DFT results

[r2SCAN+U+rVV10] Sr2FeO3Br (P4/nmm): field gradient Vzz (Fe) = 3.37 ×10²¹ V/m², field gradient's asymmetry (Fe) = 0.00, field gradient Vzz (Br) = 1.48 ×10²¹ V/m², field gradient's asymmetry (Br) = 0.00, quadrupole coupling size (Br) = 11.1 MHz, highest NQR line (Br) = 5.54 MHz